- a-InGaZnO4 cooled at a rate of 270 × 10¹² K/s, O atom (neighbours Ga at 1.83 Å (which has 4 O), Ga at 1.87 Å (4 O), In at 2.16 Å (5 O); 2.41 Å from the defect) at an O vacancy (charge +2; the missing O was bonded to 3 In and 1 Ga; nearest metals In at 2.2 Å, In at 2.3 Å, Ga at 2.3 Å, In at 2.7 Å and In at 3.4 Å), 1 eV broadening, energies calibrated against the measured ZnO peak: r²SCAN with a full core hole (remark: not checked against measurements; a learned potential made the glass; the structure isn't a minimum in HSE06) peak cross-section of the O K-edge absorption (1st of 2 peaks) 1.26 Mb, peak cross-section of the O K-edge absorption (2nd of 2 peaks) 0.38 Mb